Compound	Space group	Method	Result	experimental value
monoclinic CaPu2Br6	C2/m	r²SCAN+rVV10	spontaneous magnetization 0.49 T	-
monoclinic Rb2NpCl4F2	C2/m	r²SCAN+rVV10	spontaneous magnetization 0.15 T	-
monoclinic MnFe3Ga2	C2/c	r2SCAN	spontaneous magnetization 1.54 T; spin polarisation P(EF) -11 %	-
tetragonal Y5Ru2Sn	I4/mcm	r2SCAN	spontaneous magnetization 0.043 T; spin polarisation P(EF) 5 %	-
tetragonal Ni9ZnSb2	P4/mmm	r2SCAN	spontaneous magnetization 0.076 T; spin polarisation P(EF) -42 %	-
Ag2NiFeF7	Imma	r²SCAN+U	spontaneous magnetization 0.24 T	saturation moment per atom = 0.191 μB (spontaneous moment, extrapolated to 0 K, magnetisation)
tetragonal V5FeIr4	P4/mmm	r2SCAN	spontaneous magnetization 0.005 T; spin polarisation P(EF) 15 %	-
In2Nb6VCl18	R-3	r²SCAN+U	spontaneous magnetization 0.057 T	-